DFT results

We ran DFT-r2SCAN on MnNbP (010) (Pnma, #62) (5.4 Å thick) and found that its work function is 4.32 eV.